Simulation summary

Calculations on Cu2HgSnTeS3 [Cm] with derived from HSE06, and from the study of doping limits (r²SCAN, against HSE06's band edges) yield a separation of the n-type and p-type Fermi-level pinning energies of 0.68 eV.
With derived from HSE06, and from the study of doping limits (r²SCAN, against HSE06's band edges), we obtain for monoclinic BaRh2Si9 [C2/c] a separation of the n-type and p-type Fermi-level pinning energies of 1.45 eV.
Calculations on orthorhombic Cd2ZnO3 [Imm2] with derived from HSE06, and from the study of doping limits (r²SCAN, against HSE06's band edges) yield a separation of the n-type and p-type Fermi-level pinning energies of 3.30 eV.
Calculations on rhombohedral Li4Sc2O5 [R3m] with derived from HSE06, and from the study of doping limits (r²SCAN, against HSE06's band edges) yield a separation of the n-type and p-type Fermi-level pinning energies of 1.81 eV.